DFT results

Task: estimate the PBEsol result for M'-type YTaO4.
Answer: mean distance between the yttrium site and the 8 closest atoms 2.354 Å